Calculated properties

formula & space group & functional & enthalpy of formation [eV atom⁻¹] \\
\hline
Ca3AuIn3Ge2 & P-62m, no. 189 & r²SCAN & -0.69 \\
SrCoAsO6 & P312, no. 149 & r2SCAN+U & -1.65 \\